Simulation summary

* amorphous Si₃N₄ film surface (4.3 NH₂/nm² and 4.3 NH/nm²) against amorphous SiO₂ film surface (4.1 OH/nm²), initial uptake of tricarbonyl(trimethylenemethane)ruthenium after the inhibitor (dimethylamino)trimethylsilane (100 Pa; a layer with a one-molecule gap in each cell wherever it stays), precursor pressure of 10 Pa: transition-state theory on HSE06-D3(BJ)//r²SCAN+rVV10 (no better than guessing on published processes) (remark: r2SCAN+rVV10 missed its lab check on sticking probabilities; first steps on ideal surfaces, not a film's selectivity; one patch of a glass that a learned potential made; the limits are for a further step that takes 1 s or no time; the reference surface relaxed to a lower form; the slab has a lower form; this approach missed its lab check on selectivity; uptake on SiO2 is rough) lower bound on log₁₀(r_Si₃N₄/r_SiO₂) at 150 °C 6.8, lower bound on log₁₀(r_Si₃N₄/r_SiO₂) at 250 °C 3.8, upper limit of log10 of the uptake rate on Si₃N₄ over that on SiO₂ at 150 °C 10.2, upper limit of log10 of the uptake rate on Si₃N₄ over that on SiO₂ at 250 °C 9.8